Simulation summary

Within DFT-HSE06, Ag2HgSiTe4 [I-4] is found to have a calculated min. direct gap of 1.17 eV and a calculated E_gap with SO coupling of 0.90 eV.

ScCo2Ni2InSn2 [P-4m2] was studied in DFT-r2SCAN (remark: the magnetic order is undecided), where its largest site-resolved magnetic moment equals 1.48 μ_B, its saturation magnetic polarisation J_s equals 0.00 T, its magnitude of the spin polarisation P at the Fermi energy equals 0.00 % and its energy advantage of parallel spin alignment over the best alternative arrangement equals -2 meV per magnetic atom.

WGe (tungsten germanide) [P213] was studied in DFT-HSE06, where its calculated band gap E_g equals 0.00 eV.

Within DFT-r2SCAN, an intermetallic CeZn2Al2(112) slab [I4/mmm] is found to have an E_vac − E_F of 3.74 eV.